DFT results

PBE predicts that KBa4Fe10As10 (I4/m) has an a-axis length of 8.860 Å and a unit-cell parameter c of 12.88 Å.